First-principles data

| Compound | System | Functional | Remark | Thermodynamically stable charge state at EF = E_VBM of monoclinic HfO₂ [e] | q_stable (EF at CBM of m-HfO₂) [e] |
|---|---|---|---|---|---|
| O vacancy with added F near the interface of monoclinic HfO₂(001) on amorphous SiO₂ | d = 0.2 Å from interface 1 into m-HfO₂ | HSE06 | one site in one model; shallow levels aren't counted; the defect moves or rebonds away from this site; includes a wider rearrangement of the stack; its depth differs with its charge | 1 | -1 |